Computed values

| Compound | Space group | Theory | Result |
|---|---|---|---|
| As2BaSb2Sr | Pm | r²SCAN+rVV10 | ρ × λ (worst axis) 153 ×10⁻¹⁶ Ω m² |
| Mg4VRh5 | P4/mmm | DFT-r2SCAN | ρ × λ (worst axis) 25.1 ×10⁻¹⁶ Ω m²; degree of transport spin polarisation -10 % |
| Co3NiSb12 | R-3 | DFT-r2SCAN | ρ × λ (worst axis) 63.6 ×10⁻¹⁶ Ω m²; degree of transport spin polarisation 64 % |
| GeHf3N2 | P6_3/mmc | DFT-r2SCAN | ρ × λ (worst axis) 16.4 ×10⁻¹⁶ Ω m² |